crystal	case	method	remark	result
t-ZrO₂ (001) slab in vacuum (P42/nmc, 6 cation layers)	H₂O adsorbed on both surfaces at 3 per 26 Å² each, indexed to lattice parameters 3.6, 3.6 and 5.2 Å	one-shot HSE06 on r²SCAN+rVV10 orbitals and geometries	not checked against measurements; the film left that phase as it relaxed, and what it became depends on the search	excess energy per surface area (mean of both faces, relative to the crystal and free H2O at 0 K) -0.427 J/m²; energy relative to the bulk monoclinic (P21/c) phase and free H2O at 0 K -18.2 meV per cation
M-phase (P21/c) Hf₀.₅Zr₀.₅O₂ (111) film with 2 layers of metal ions and vacuum on both sides	ordering: alternating Hf/Zr planes, in-plane lattice: relaxed, areas: as cut, adsorbates: none	PBEsol on r²SCAN+rVV10 geometries	not checked against measurements; the film left that phase as it relaxed, and what it became depends on the search	excess energy per surface area (mean of both faces, relative to the crystal) 0.869 J/m²; energy relative to the bulk monoclinic (P21/c) phase 664.3 meV per cation; magnitude of the difference between its faces' vacuum levels 0.00 eV
free-standing HfO₂ slab (parent phase: cubic Fm-3m, orientation: (110), cation layers: 8)	no adsorbates	HSE06 on r²SCAN+rVV10 geometries	not checked against measurements; the film left that phase as it relaxed, and what it became depends on the search	excess energy per surface area (mean of both faces, relative to the crystal) 1.184 J/m²; energy relative to the bulk monoclinic (P21/c) phase 568.9 meV per cation; magnitude of the difference between its faces' vacuum levels 0.00 eV